DFT results

Sb at the Ge position (site 2 of 2) in ordered Ba0.5Ca0.5RhGe (No. 99) (substituted fraction x = 1/8) was studied in r²SCAN, where its lattice parameter along the a axis equals 4.179 Å, its lattice parameter c equals 8.555 Å, its ⟨d⟩ from the doped site to its 4 NNs equals 2.622 Å and its relative change in mean atomic volume equals 1.284 %.